Simulation summary

| formula | system | method | remark | result |
|---|---|---|---|---|
| InGaZnO4 glass | one H2 molecule, one cell's bottleneck, 2 Ga/1 In/2 Zn/5 O ring, center 1.55 Å from nearest pristine-glass atom, min. contact 1.86 Å (H–O) | PBE0-D3(BJ) on r2SCAN+rVV10 geometries | not checked against measurements; a learned potential made the glass; bonds of the glass change; for the intact gas, which may also react with the glass; the energy may include a settling of the glass | barrier to diffusion (highest point of the easiest path through the glass, relative to the lowest site) 1.42 eV |
| a-BN (sp²) | one Ne atom, at the bottleneck of one cell, in a ring of 6 B and 6 N atoms, centered 1.88 Å from the nearest atom of the unperturbed glass, shortest contact Ne–B 2.17 Å | r2SCAN on r2SCAN+rVV10 geometries | not checked against measurements; the glass is a bond-switching model; counted from a lower form of the glass | barrier to diffusion (highest point of the easiest path through the glass, relative to the lowest site) 3.15 eV |
| methylated silica glass (SiCOH) with three Si atoms per methyl group (simulation cell Si30C10O55H30) | one CO molecule | rev-vdW-DF2 on r2SCAN+rVV10 geometries | not checked against measurements; the glass is a bond-switching model; in some cells the gas only turns or shifts at the saddle, or the top is approximate, as no saddle converged, or a lower site may be missing, or a lower path may be missing | barrier to diffusion (highest point of the easiest path through the glass, relative to the lowest site, median over 5 cells) 0.78 eV |
| amorphous hydrogenated silicon carbonitride (a-SiCN:H) containing 21 at.% hydrogen (Si46N32C26H28 model) | one N2 molecule, at the bottleneck of one cell, ring of 11 Si, 5 C and 6 N atoms, centered 1.77 Å from the nearest atom of the unperturbed glass, shortest contact N–H 2.08 Å | rev-vdW-DF2 on r2SCAN+rVV10 geometries | not checked against measurements; the glass is a bond-switching model; for the intact gas, which may also react with the glass; counted from a lower form of the glass; the top is approximate, as no saddle converged | barrier to diffusion (highest point of the easiest path through the glass, relative to the lowest site) 0.92 eV |
| non-crystalline SiBCN with 8 atom % H (represented by Si28B24N54C8H10) | one CO molecule, bottleneck in one cell, ring of 8 Si + 3 B + 11 N, center 2 Å from the closest atom of the pristine glass, closest contact d(O–H) = 2.20 Å | PBE0-D3(BJ) on r2SCAN+rVV10 geometries | not checked against measurements; the glass is a bond-switching model; for the intact gas, which may also react with the glass; counted from a lower form of the glass | barrier to diffusion (highest point of the easiest path through the glass, relative to the lowest site) 1.50 eV |
| amorphous Si4O5N2 | one CO molecule | r2SCAN on r2SCAN+rVV10 geometries | not checked against measurements; a learned potential made the glass; for the intact gas, which may also react with the glass; in some cells a lower site may be missing | barrier to diffusion (highest point of the easiest path through the glass, relative to the lowest site, median over 5 cells) 1.89 eV |
| amorphous HfO2 | one Ne atom, at one cell's bottleneck, centred 1.56 Å from the nearest atom of the undisturbed glass, closest contact Ne to O 2.21 Å | rev-vdW-DF2 on r2SCAN+rVV10 geometries | not checked against measurements; a learned potential made the glass; bonds of the glass change; the gas only turns or shifts at the saddle; a structure isn't fully relaxed | barrier to diffusion (highest point of the easiest path through the glass, relative to the lowest site) 2.20 eV |